First-principles data

Calculations on the Fe_Ga-Mg_Ga complex in hexagonal GaN (charge 0, spin 2, about Cs symmetry, nucleus: Ga with 4 N at 1.94 to 1.96 Å, 3.21 Å from the atom with the most spin, mean of 2 alike) with PBEsol on HSE06 geometries (remark: the isotropic part lacks core polarization) yield an isotropic ⁶⁹Ga hyperfine coupling a of 13.0 MHz and an axial ⁶⁹Ga hyperfine coupling b (A∥ = a + 2b) of 1.70 MHz.